1. Ga_Hf defect near the interface between amorphous HfO2 and the amorphous InGa3Zn2O8 beneath it, a-HfO2 side, 2.6 Å from interface 2, site with 6 O nearest neighbors: HSE06 (remark: one site in one model; shallow levels aren't counted) stable charge across the gap of amorphous InGa3Zn2O8 -1 e